Simulation summary

the gas-phase dissociative ionization e⁻ + SnHEt3 → SnHEt2 + C2H5⁺ + 2 e⁻ was studied in ωB97M-V//ωB97X-D3(BJ) (remark: not checked against measurements), where its thermodynamic energy threshold E_thr at 0 K equals 10.74 eV.
Within detailed balance with unit sticking on r²SCAN+rVV10//rev-vdW-DF2, Al(C2H5)2Br adsorbed on Al-terminated γ-TiAl(110) (remark: the same calculation in rev-vdW-DF2 missed its lab check on binding energies; some starts fell apart, so it may be short-lived; the slab's lower magnetic state isn't used) is found to have a desorption rate constant at 200 °C, log10(k/s⁻¹) of 0.8, a desorption rate constant at 300 °C, log10(k/s⁻¹) of 3.8 and a desorption rate constant at 400 °C, log10(k/s⁻¹) of 5.9.
Within DFT-r2SCAN, a zinc substitutional on silicon (Zn_Si) in zircon-type HfSiO4 is found to have a nearest-neighbour Zn–O distance, charge state -1 of 1.82 Å, a zinc displacement from the lattice site in the -1 charge state of 0.01 Å, a nearest-neighbour Zn–O distance, charge state -2 of 1.86 Å and a zinc displacement from the lattice site in the -2 charge state of 0.01 Å.
Within r²SCAN+rVV10, the reaction Zr(NMe2)4 → Zr(NMe2)3* + NMe2* (Zr(NMe2)4 = tetrakis(dimethylamido)zirconium) at a full inhibitor layer of acetylacetone (enol) (bound by Hacac → C5H7O2* + ½ H2; 2.7 per nm²), less one molecule per cell, on pristine Cu(111) (A = 1.48 nm² per cell) (remark: not checked against measurements; the inhibitors move aside, over an unknown barrier) is found to have an apparent barrier (transition state vs. separated reactants) of -0.73 eV, an E_a from the adsorbed state of 0.47 eV, an inhibitor-induced shift in transition-state energy (inhibited minus uninhibited surface, each at its best site) of 0.77 eV and a reaction energy from the separated reactants to the adsorbed products of -0.87 eV.
an intermediate complex in the ligand exchange Ti(CH3)Cl3 + Al(CH3)3 → Ti(CH3)2Cl2 + Al(CH3)2Cl in the gas phase (on the singlet surface, new bonds made with the old ones still present) was studied in PW6B95-D3(BJ)//ωB97X-D3(BJ) (remark: not checked against measurements), where its H(298 K) − ΣH(free reactants, 298 K) equals -40.6 kJ mol⁻¹.
the splitting of the silicon model compound Si(SiH3)2(OH)-SiH3 at the Si-Si bond by the F⁻ anion in water (no further explicit waters, etchant at 1 mol/L, associative path) was studied in r²SCAN-D4/SMD//B3LYP-D4 (remark: this method missed its lab check; with so few waters the separated reactants lie too high, so the etchant seems too reactive), where its Gibbs free energy of association of the separated reactants into the reactant complex at 25 °C equals -50.3 kJ mol⁻¹, its free energy of the Si–F bond-forming transition state TS1 relative to the isolated reactants at 25 °C equals -20.9 kJ mol⁻¹, its free-energy difference at 25 °C (first intermediate, an adduct, minus separated reactants) equals -51.9 kJ mol⁻¹, its relative Gibbs energy of TS2 (Si-Si cleavage, 25 °C, separated reactants = 0) equals -21.0 kJ mol⁻¹, its ΔG of the second intermediate vs. separated reactants (bond broken, new group bound to the center, 25 °C) equals -34.7 kJ mol⁻¹ and its free energy of the H-transfer transition state TS3 relative to the isolated reactants at 25 °C equals -41.0 kJ mol⁻¹.
the electron-induced ion-pair dissociation of gaseous SnCl4(PH3) into PH3⁺ and SnCl4⁻ was studied in ωB97M-V//ωB97X-D3(BJ) (remark: not checked against measurements), where its thermodynamic energy threshold E_thr at 0 K equals 7.47 eV.
Within r²SCAN+rVV10, NH2 on Si0.5Ge0.5(100)-(2×1):H, one H on every dimer atom (molecular adsorption, coverage 0.82 nm⁻²) (remark: one random arrangement of the alloy; a bond of the surface opens) is found to have a min. d(N–Si), adsorbate N to surface Si of 1.72 Å and a largest Δd(N-H) on adsorption of -0.016 Å.
Ti2InC MAX phase was studied in r²SCAN with spin–orbit coupling + Boltzmann transport (remark: the same calculation in r2SCAN missed its lab check), where its electron mean free path λ along a at 295 K, from the ρλ product and the phonon-limited resistivity equals 16.8 nm, its electron mean free path λ along c at 295 K, from the ρλ product and the phonon-limited resistivity equals 18.2 nm, its current-weighted electron mean free path along the a axis at 295 K equals 18.4 nm and its λ_e along c (current-weighted, T = 295 K) equals 18.3 nm.
Within r²SCAN on HSE06 geometries, a tantalum interstitial defect (Ta_i) in β-Si3N4 (charge -2, spin 1/2, about C1 symmetry, nucleus: Si with 4 N at 1.73 to 1.76 Å, 3.51 Å from the atom with the most spin) (remark: a lower, rearranged state exists) is found to have a Voronoi spin population of the atom of 0.005 electrons.
magnesium and molybdenum co-doped AlN, hexagonal BN-like polymorph with planarity enforced, 25% and 8.33% of cation sites respectively (unstressed, disorder represented by a single Al32Mg12Mo4N48 quasirandom cell) was studied in DFT-r2SCAN (remark: not checked against measurements; a structure wasn't relaxed in its final electronic state; a structure has almost no gap, so the k-mesh may be too coarse; sensitive to the k-mesh or electronic state), where its energy above the wurtzite phase equals 107.5 meV per formula unit.
Within a collision-limit estimate on CCSD(T)//PBE0-D3(BJ), the gas-phase reaction Ru(EtCp)Me(CO)2 → RuMe(CO)2 + EtCp (remark: not checked against measurements) is found to have a log10(k∞,max/s⁻¹) at 200 °C of -27.6, a log10(k∞,max/s⁻¹) at 300 °C of -19.0 and a log10(k∞,max/s⁻¹) at 400 °C of -13.0.